Computed values

Compound  Symmetry  Case  Functional  Result
Cu1 Ga1 Se4 Sn1  #82  -2% biaxial strain in the (001) plane  r2SCAN  elastic strain energy 3.900 meV/atom; average of the two in-plane principal stresses (tension taken as positive) -1.244 GPa
C1 Cu3 S4  #121  +1% uniaxial strain along [001], other dimensions held  HSE06  elastic strain energy 0.661 meV/atom; uniaxial normal stress (compression negative) 1.232 GPa
Al7 Nb2 Ni2 Ta1  #8  +1% biaxial strain in the (100) plane  MACE-MPA-0 (machine-learned potential)  elastic strain energy 2.818 meV/atom; average of the two in-plane principal stresses (tension taken as positive) 2.929 GPa
LiLa2NbO6  P21/c  +1% uniaxial strain along [001], other dimensions held  r2SCAN  elastic strain energy 0.634 meV/atom; uniaxial normal stress (compression negative) 1.907 GPa
Cd6 S2 Se1 Te3  #156  -0.8% biaxial strain in the (10-10) plane  SOGGA11  elastic strain energy 1.259 meV/atom; average of the two in-plane principal stresses (tension taken as positive) -0.486 GPa
zinc-blende CdS  -  +1.5% shear strain between [110] and [001]  PET-OMAD-S (machine-learned potential)  elastic strain energy 0.440 meV/atom; shear stress σs 0.377 GPa
Al7 P1 Sb6  #119  +0.5% uniaxial strain along [100]  PBEsol  elastic strain energy 0.169 meV/atom; uniaxial normal stress (compression negative) 0.401 GPa
Fe1 Pd6 Sb1  #123  -1.5% biaxial strain in the (001) plane  SevenNet-0 (machine-learned potential)  elastic strain energy 3.386 meV/atom; average of the two in-plane principal stresses (tension taken as positive) -2.413 GPa
Co4 Ir1 Zr1  #216  +1% uniaxial strain along [001]  PBEsol  elastic strain energy 0.843 meV/atom; uniaxial normal stress (compression negative) 2.273 GPa
Co1 Fe3 Pt2  #10  -1.2% biaxial strain in the (010) plane  PET-OMat-S (machine-learned potential)  elastic strain energy 3.883 meV/atom; average of the two in-plane principal stresses (tension taken as positive) -3.981 GPa
Cu7 Sn3  #12  +3% uniaxial strain along [001]  PET-OMat-S (machine-learned potential)  elastic strain energy 1.103 meV/atom; uniaxial normal stress (compression negative) 0.659 GPa
Al3 As2 B4 P5  #44  +1.5% biaxial strain in the (010) plane, other dimensions held  PET-OMAD-S+D3(BJ) (machine-learned potential)  elastic strain energy 6.200 meV/atom; average of the two in-plane principal stresses (tension taken as positive) 4.223 GPa